Calculated properties

Compound	Symmetry	Functional	Result
MoSnS2Te2	C2, no. 5	HSE06	mass density 3.580 g/cm³; mean NN distance 2.378 Å; unit-cell edge length a 8.939 Å; b 10.64 Å; c-axis lattice parameter 6.646 Å; ∠(a, c) of the conventional cell 128.4 °
Ga2GeTe	I-42d	PET-OMat-S (machine-learned potential)	single-crystal elastic constant C44 33.23 GPa; maximum phonon frequency at Γ (simulation cell) 271.0 cm-1; Poisson's ratio (Voigt–Reuss–Hill average) 0.237; polycrystalline longitudinal elastic wave velocity vl 3.859 km/s; polycrystalline transverse sound velocity 2.265 km/s; Debye temperature (elastic) 246.8 K